Calculated properties

ωB97X-D3(BJ) gives the gas-phase ligand exchange Ir(CH2CHCH2)(CO)3 + SiH3N(CH3)2 → Ir(N(CH3)2)(CO)3 + SiH3CH2CHCH2 a d(Ir–N) of the new bond in the first product of 1.98 angstrom, an Ir-N Mayer BO (bond formed, product 1) of 0.78, a Hirshfeld charge of Ir in the first product of 0.05 e, a length of the new silicon–carbon bond in the second reaction product of 1.88 angstrom, a Mayer bond order of the second product's new silicon–carbon bond of 1.03 and a Hirshfeld (stockholder) charge on the second product's Si atom of 0.31 e.